Computed values

crystal  space group  method  result  measured
K15N16O16ClF32  P1  r²SCANh  mass density 2.24 g/cm3; decomposition energy (negative if stable) 14 meV atom⁻¹  -
Sn5MnO12  Pmmm  r²SCAN+rVV10  mass density 6.70 g/cm3; decomposition energy (negative if stable) 48 meV atom⁻¹; cohesive energy of the solid 4.98 eV/atom  -
PdLa6I8  R-3  r²SCAN+rVV10  mass density 5.68 g/cm3; decomposition energy (negative if stable) 46 meV atom⁻¹; cohesive energy of the solid 4.17 eV/atom; electronic DOS g(E_F) 0.43 per eV per atom  -
CsCa3O  P4mm  DFT (r2SCAN)  mass density 2.00 g/cm3; decomposition energy (negative if stable) 58 meV atom⁻¹; cohesive energy of the solid 3.18 eV/atom; electronic DOS g(E_F) 0.68 per eV per atom  -
CoFe5Zr2Hf  P-3m1  DFT (r2SCAN)  mass density 8.80 g/cm3; decomposition energy (negative if stable) 17 meV atom⁻¹; cohesive energy of the solid 5.31 eV/atom; electronic DOS g(E_F) 0.60 per eV per atom  -
Cr2CuKO4  P-3m1  r²SCAN+U  mass density 4.88 g/cm3; decomposition energy (negative if stable) 19 meV atom⁻¹  -
Ni4PtB3  I4/mcm  DFT (r2SCAN)  mass density 10.35 g/cm3; decomposition energy (negative if stable) 182 meV atom⁻¹; cohesive energy of the solid 5.47 eV/atom; electronic DOS g(E_F) 0.57 per eV per atom  -
Ag15HgMoO4(AsO4)(SO4)2Te4  P1  DFT (r2SCAN)  mass density 6.82 g/cm3; cohesive energy of the solid 3.58 eV/atom  -
BiAs3O6  P4332  DFT (r2SCAN)  mass density 5.13 g/cm3; decomposition energy (negative if stable) 22 meV atom⁻¹; cohesive energy of the solid 4.08 eV/atom  -
NbYC2  Pnma  DFT (r2SCAN)  mass density 6.12 g/cm3; decomposition energy (negative if stable) 47 meV atom⁻¹; cohesive energy of the solid 6.97 eV/atom; electronic DOS g(E_F) 0.26 per eV per atom  -
Nb4Tl2O11  C2  r²SCAN+rVV10  mass density 6.14 g/cm3; decomposition energy (negative if stable) 32 meV atom⁻¹; cohesive energy of the solid 6.29 eV/atom  -
SnCuNaTeSe  Pnma  DFT (r2SCAN)  mass density 5.36 g/cm3; decomposition energy (negative if stable) 64 meV atom⁻¹; cohesive energy of the solid 3.12 eV/atom  -
t-Te  -  r²SCAN+rVV10  mass density 6.19 g/cm3; cohesive energy of the solid 2.51 eV/atom  density 6.25 g/cm³ (hexagonal-rhombohedral), cohesive energy 46 kcal/mol, or 1.99 eV per atom (298 K)
CrMg2O5  C2/m  DFT (r2SCAN)  mass density 2.81 g/cm3; decomposition energy (negative if stable) 56 meV atom⁻¹; cohesive energy of the solid 5.03 eV/atom  -
W2TaNaN4  R-3m  r²SCAN+rVV10  mass density 12.40 g/cm3; decomposition energy (negative if stable) 28 meV atom⁻¹; cohesive energy of the solid 6.50 eV/atom; electronic DOS g(E_F) 0.17 per eV per atom  -
Mo2LaSi2C  P4/mmm  DFT (r2SCAN)  mass density 6.74 g/cm3; decomposition energy (negative if stable) -41 meV atom⁻¹; cohesive energy of the solid 5.87 eV/atom; electronic DOS g(E_F) 0.46 per eV per atom  -